Computed values

## wurtzite AlN (space group P63mc), Ge on Al's site next to Sc on Al's site, charge -1
DFT (r2SCAN) results
remark: such values missed their lab check, which had only other elements
ΔEB(Al 2p) relative to the perfect crystal (initial state, mean of 2 atoms 2.7 Å from the defect centre): -0.40 eV
ΔEB(Al 2p) relative to the perfect crystal (initial state, mean of 2 atoms 2.9 Å from the defect centre): -0.82 eV
ΔEB(Al 2p) relative to the perfect crystal (initial state, mean of 2 atoms 3.4 Å from the defect centre): -0.20 eV
initial-state chemical shift of the aluminum 2p binding energy for one atom 3.7 Å from the centre of the defect, referenced to the perfect lattice: -0.68 eV

## zinc-blende AlAs (space group F-43m), O on As's site next to Si on Al's site, charge 0
DFT (r2SCAN) results
remark: such values missed their lab check, which had only other elements; one k-point can split like atoms by about 0.3 eV
ΔEB(Al 2p) relative to the perfect crystal (initial state, mean of 3 atoms 2.5 Å from the defect centre): 0.69 eV

## alpha-Al2O3, pair made of La replacing Al and Ca replacing Al, charge -1
DFT (r2SCAN) results
remark: such values missed their lab check, which had only other elements
initial-state chemical shift of the aluminum 2p binding energy for one atom 2.5 Å from the centre of the defect, referenced to the perfect lattice: -0.58 eV
initial-state chemical shift of the aluminum 2p binding energy for one atom 4.1 Å from the centre of the defect, referenced to the perfect lattice: -0.58 eV